r2SCAN+rVV10 gives the reaction Hf(NEtMe)4 → Hf(NEtMe)3* + NEtMe* (Hf(NEtMe)4 = tetrakis(ethylmethylamido)hafnium) at a full inhibitor layer of bis(dimethylamino)dimethylsilane (bound by SiMe2(NMe2)2 → SiC6H17N2* + ½ H2; 1.9 per nm²), less one molecule per cell, on clean (0001) facet of Ru (slab cell with a surface area of 1.57 nm²) (remark: an unconfirmed saddle) a reacting Hf–N bond distance at the saddle point of 2.82 Å, a reacting Hf–Ru bond distance at the saddle point of 3.11 Å and a reacting N–Ru bond distance at the saddle point of 2.08 Å.
r2SCAN+rVV10 predicts that the reaction Hf(NEtMe)4 → Hf(NEtMe)3* + NEtMe* (Hf(NEtMe)4 = tetrakis(ethylmethylamido)hafnium) at a full inhibitor layer of 3-hexyne (bound by hexyne → C6H9* + ½ H2; 2.7 per nm²), less one molecule per cell, on clean (111) facet of Cu (slab cell with a surface area of 1.48 nm²) (remark: the inhibitors move aside, over an unknown barrier) has a reacting Hf–N bond distance at the saddle point of 3.16 Å and a reacting N–Cu bond distance at the saddle point of 1.95 Å.